First-principles data

DFT (r2SCAN) gives O₃ScTi (space group R3̄, no. 148) (remark: the magnetic order is undecided) a maximum atomic magnetic moment μ_max of 0.61 μB, a magnetisation μ0M of 0.21 T and a min(E_non-FM) − EFM of 1 meV per magnetic atom.